DFT results

Q: What does WC give for ZrPd2In (Fm-3m)?
A: The density of states N(E) averaged over approximately E_F ± 0.2 eV is 0.664 states/eV per atom, the average v_F is 4.106 10⁵ m/s, the Hill shear modulus is 41.27 GPa, the polycrystalline Young's modulus (Hill) is 113.8 GPa, the elastic stiffness constant C11 is 182.7 GPa and the elastic stiffness constant C12 is 142.5 GPa.

Task: estimate the LAK result for Cr2GaC MAX phase (P63/mmc) (+1% uniaxial strain parallel to [0001]).
Answer: density of states N(E) averaged over approximately E_F ± 0.2 eV 0.609 states/eV per atom

Q: What does PBEsol give for SrBa2YTe4 (P2/m) (in the SrCa2YTe4 lattice)?
A: The density of states N(E) averaged over approximately E_F ± 0.2 eV is 0.253 states/eV per atom, the Hill shear modulus is 28.90 GPa, the polycrystalline Young's modulus (Hill) is 76.63 GPa, the Poisson's ratio (Voigt–Reuss–Hill average) is 0.326, the polycrystalline longitudinal sound velocity is 4.177 km/s and the polycrystalline shear wave velocity is 2.123 km/s.

Task: estimate the OFR2 result for Cr3Co (Pm-3n).
Answer: density of states N(E) averaged over approximately E_F ± 0.2 eV 1.218 states/eV per atom, spin polarisation of the electronic states near the Fermi level -12.80 % and max. atomic spin moment m_s 0.967 μB

Q: What does r2SCAN+SOC give for Cs2WCl4I2 (I4/mmm) (remark: doubtful: the average over energy may be far from the value at the Fermi level itself, and can even change the other way)?
A: The density of states N(E) averaged over approximately E_F ± 0.2 eV is 1.022 states/eV per atom.

Task: estimate the r2SCAN result for MnPtRuSn (F-43m) (at 4 GPa).
Answer: density of states N(E) averaged over approximately E_F ± 0.2 eV 0.269 states/eV per atom, average v_F 6.175 10⁵ m/s, spin polarisation of the electronic states near the Fermi level 89.79 % and max. atomic spin moment m_s 3.923 μB

Task: estimate the LDA result for ScCr5 (C2/m) (in the ScMo5 lattice) (remark: doubtful).
Answer: density of states N(E) averaged over approximately E_F ± 0.2 eV 1.524 states/eV per atom, spin polarisation of the electronic states near the Fermi level -2.74 % and max. atomic spin moment m_s 1.816 μB

Task: estimate the HSE06 result for PtCd3 (I4/mmm).
Answer: density of states N(E) averaged over approximately E_F ± 0.2 eV 0.250 states/eV per atom, average v_F 11.60 10⁵ m/s, Hill shear modulus 30.69 GPa, polycrystalline Young's modulus (Hill) 83.78 GPa, elastic stiffness constant C11 122.0 GPa and elastic stiffness constant C12 102.7 GPa